{"compound": "cubic Ba4Cu3TiO9", "space_group": "Pm-3n", "method": "r2SCAN+U", "total magnetic moment per atom [μB per atom]": 0.00}
{"compound": "trigonal LiNbSeS", "space_group": "P-3m1", "method": "r2SCAN", "me* in the ab plane [m₀]": 0.74, "effective electron mass in the c direction [m₀]": 0.52}